formula & space group & functional & remark & result & experimental value \\
\hline
AuCu4 & #71 & r2SCAN meta-GGA & - & R(450 nm) 58 %; R(550 nm) 65 %; R(633 nm) 70 %; R(650 nm) 71 % & - \\
EuLaTe4 & #99 & r2SCAN+rVV10 & - & average QTAIM charge of La 1.69 e; average QTAIM charge of Eu 1.49 e; average QTAIM charge of Te -0.79 e & - \\
Ga2Zn7Ag3 & #10 & r2SCAN meta-GGA & - & N(EF) 0.24 per eV per atom & - \\
SnSbTe3 & #11 & r2SCAN+rVV10 & - & unscreened free-electron (Drude) plasma energy 2.99 eV; smallest principal Drude plasma energy ħω_p 2.87 eV; lowest bulk plasmon energy 15.63 eV; percentage of solar radiation absorbed by an opaque slab 46 %; visible light transmittance of a 10 nm film 13 %; width of the hyperbolic region 0.00 eV & - \\
Ti6BiSb & Amm2 & r2SCAN meta-GGA & - & average QTAIM charge of Ti 0.55 e; average QTAIM charge of Bi -1.57 e; average QTAIM charge of Sb -1.72 e & - \\
CuAg2P4O12 & #15 & r2SCAN+U & - & Ag 4d orbital occupancy per atom 9.9; band center ε_4d − E_VBM of occupied Ag states -1.14 eV; Cu 3d orbital occupancy per atom 9.1; band center ε_3d − E_VBM of occupied Cu states -4.22 eV; P 3p orbital occupancy per atom 1.0; band center ε_3p − E_VBM of occupied P states -6.91 eV & - \\
CsPuSF2 & Cmcm & r2SCAN meta-GGA & - & V/N 24.7 A^3/atom & - \\
Li6PaO6 & R-3m & r2SCAN meta-GGA & - & reflectance trough wavelength 560 nm; reflectance at the dip 4 % & - \\
SnCl2·2H2O & P21/c & r2SCAN+rVV10 & - & O–H nearest-neighbor distance 0.97 Å; Sn–O nearest-neighbor distance 2.31 Å; H–Cl nearest-neighbor distance 2.35 Å; Sn–Cl nearest-neighbor distance 2.53 Å & - \\
ZrIr2Zn & Fm-3m & r2SCAN meta-GGA & - & formation energy from the elements -0.73 eV/atom & - \\
Ti2Se9 & #2 & r2SCAN+rVV10 & - & average Bader volume of Ti 9.4 Å³; average Bader volume of Se 28.9 Å³ & - \\
K3P11 & #60 & r2SCAN+rVV10 & - & conduction-band density-of-states effective mass 1.1 m_0; CB effective density of states at 300 K 3.1e+19 per cm³; splitting between the lowest and second-lowest conduction bands 0.08 eV; effective hole mass 6.6 m_0; valence band DOS mass 8.5 m_0; hole effective density of states (Nv) at 300 K 6.2e+20 per cm³ & - \\
La3PSe6 & Cmc21 & r2SCAN+rVV10 & - & energy above the ground-state hull 133 meV per atom; cohesive energy Ec 4.95 eV/atom; mass per unit volume 5.07 g/cm3 & - \\
Ca3P3N7 & #13 & r2SCAN meta-GGA & - & average QTAIM charge of Ca 1.56 e; average QTAIM charge of P 3.59 e; average QTAIM charge of N -2.21 e & - \\
BaMg4Ag2Au & R-3m & r2SCAN meta-GGA & - & interband part of Im ε(ω) at a photon energy of 3 eV 5.1; interband part of Im ε(ω) at a photon energy of 5 eV 2.8 & - \\
ScPdAuGa & F-43m & r2SCAN meta-GGA & - & average Bader volume of Sc 10.1 Å³; average Bader volume of Pd 19.7 Å³; average Bader volume of Au 22.6 Å³; average Bader volume of Ga 14.6 Å³ & - \\
TaNi12Ga3 & P4/mmm & r2SCAN meta-GGA & - & calculated Eg 0.00 eV & - \\
RhLiGeO4 & #74 & r2SCAN meta-GGA & - & Rh 4d orbital occupancy per atom 7.3; band center ε_4d − E_VBM of occupied Rh states -1.99 eV; Ge 4s orbital occupancy per atom 0.7; band center ε_4s − E_VBM of occupied Ge states -8.33 eV; Ge 4p orbital occupancy per atom 0.9; band center ε_4p − E_VBM of occupied Ge states -6.01 eV & - \\
Ag2GeSbTe4 & #10 & r2SCAN+rVV10 & - & Ag 4d orbital occupancy per atom 9.8; occupied Ag 4d band center relative to the Fermi level -4.42 eV; Ge 4s orbital occupancy per atom 1.8; occupied Ge 4s band center relative to the Fermi level -7.56 eV; Ge 4p orbital occupancy per atom 2.2; Sb 5s orbital occupancy per atom 1.9 & - \\
Sn2Pd3 & #72 & r2SCAN meta-GGA & - & N(EF) 0.41 per eV per atom & - \\
In3O4 & #227 & r2SCAN meta-GGA & - & G-modulus 35.4 GPa; elastic modulus 98.1 GPa; Poisson ratio (ν) 0.39; mass per unit volume 6.82 g/cm3; bulk modulus −V(∂P/∂V) 142 GPa; elastic anisotropy index Aᵁ 0.02 & - \\
YMgInGa & Pmmm & r2SCAN meta-GGA & - & width of the hyperbolic region 0.00 eV; average interband dielectric loss factor ε″ over the 800–2500 nm band 25 & - \\
CdAg2GeS4 & #31 & r2SCAN meta-GGA & - & Ge 4p orbital occupancy per atom 2.2; S 3p orbital occupancy per atom 4.8; band center ε_3p − E_VBM of occupied S states -3.07 eV & - \\
YCl4 & #12 & HSE06 hybrid DFT & - & calculated Eg 4.51 eV & - \\
RhSc2Si2 & #12 & r2SCAN meta-GGA & - & R(450 nm) 45 %; R(550 nm) 47 %; R(633 nm) 48 %; R(650 nm) 48 % & - \\
PdFe4Ti & #216 & r2SCAN meta-GGA & metallic, and in good metals electrons carry most of the heat & B/G 2.03; longitudinal sound velocity 5.75 km/s; vt 3.14 km/s; average elastic wave velocity vm 3.50 km/s; Debye temperature TD 442 K; minimum lattice contribution to the thermal conductivity 1.2 W m⁻¹ K⁻¹ & - \\
BiCa3N & #194 & r2SCAN+rVV10 & - & G-modulus 22.9 GPa; elastic modulus 58.1 GPa; Poisson ratio (ν) 0.27; mass per unit volume 4.65 g/cm3; bulk modulus −V(∂P/∂V) 41.7 GPa; elastic anisotropy index Aᵁ 3.2 & - \\
ZnMg6Sb & #38 & r2SCAN meta-GGA & - & average Bader volume of Mg 9.9 Å³; average Bader volume of Zn 39.9 Å³; average Bader volume of Sb 48.6 Å³ & - \\
Sr2PN3 & #63 & r2SCAN meta-GGA & - & electron effective mass 0.73 m_0 & - \\
NpNa3Cl6 & #148 & r2SCAN+rVV10 & - & magnitude of ms(Np) with SOC 3.57 μB; total spin moment (SOC included) 3.88 μB per formula unit & - \\
tellurium dioxide (TeO2) & #5 & GW (G0W0 from r2SCAN) & - & calculated Eg 4.78 eV & TeO2 (P41212): optical gap 3.5 eV \\
ScLa5Se6 & #12 & r2SCAN+rVV10 & - & V/N 26.8 A^3/atom & - \\